DFT results

Formula, Symmetry, System, Functional, Result, observed
Ag₂CdSnTe₄ (silver cadmium tin telluride), I4̄2m, -, r²SCAN, length of lattice vector a 6.493 Å; cell parameter along the c axis 12.91 Å, -
TaNbVW, F-43m, -, r²SCAN, length of lattice vector a 6.394 Å; density ρ 12.92 g/cm3; avg. NN distance r_NN 2.769 Å; shortest interatomic distance d_min 2.769 Å, "TaNbVW (Im-3m): density 12.65 g/cm³ (polycrystal, as-cast)"
GaAl7As8, Amm2, -, r²SCAN, length of lattice vector a 4.017 Å; lattice parameter b 16.06 Å; cell parameter along the c axis 11.35 Å, -
CdZnO₂ (cadmium zinc oxide), R3m, "selenium-for-oxygen substitution (next to 3 Cd and 1 Zn), site fraction 1/16", r²SCAN, length of lattice vector a 3.397 Å; cell parameter along the c axis 34.65 Å; average distance from the dopant site to its 4 nearest neighbors 2.442 Å; volumetric strain based on volume per atom 3.903 %, -
intermetallic Mg₄Rh₂AuCu, R3̄m, "cadmium-for-magnesium substitution (14-fold site), site fraction 1/16", r²SCAN, length of lattice vector a 4.430 Å; cell parameter along the c axis 21.76 Å; average distance from the dopant site to its 14 nearest neighbors 2.901 Å; volumetric strain based on volume per atom 0.502 %, -
intermetallic MoPd₁₂Au₃, P4/mmm, -, GGA-PBEsol, length of lattice vector a 3.908 Å; cell parameter along the c axis 15.70 Å, -
alpha-ThSi2-type lanthanum digermanide, -, "silicon-for-germanium substitution, site fraction 1/20", r²SCAN, length of lattice vector a 4.317 Å; cell parameter along the c axis 15.46 Å; average distance from the dopant site to its 3 nearest neighbors 2.452 Å; volumetric strain based on volume per atom -0.467 %, -
As₄In₅P, I4/mmm, -, r²SCAN, length of lattice vector a 3.986 Å; cell parameter along the c axis 28.34 Å; density ρ 6.674 g/cm3; avg. NN distance r_NN 2.795 Å; shortest interatomic distance d_min 2.745 Å, -